Computed values

formula & case & theory & remark & result \\
\hline
a rearranged form of amorphous Si3N4 with F and NH, after adsorbing 1.7 HF per nm² & 1.16 nm² cell & r²SCAN+rVV10 & a rebuilt layer, which a real surface needn't reach; from a provisional projection; one patch of a glass that a learned potential made & initial mean ICOHP of intact N–Si backbonds, surface N later bonded to 1 added H -7.90 eV; final-state average ICOHP of the unbroken back bonds to Si of surface N atoms having 1 added H neighbours -8.38 eV \\
4H-SiC(000$\bar{1}$) surface with every top-layer C capped by one H, after 1.0 H per nm² are exchanged for F & 0.98 nm² cell & r²SCAN+rVV10 & from a provisional projection; on the hexagonally stacked one of this polytype's two terraces & initial mean ICOHP of intact C–Si backbonds, surface C later bonded to 1 added F -7.27 eV; final-state average ICOHP of the unbroken back bonds to Si of surface C atoms having 1 added F neighbours -7.16 eV \\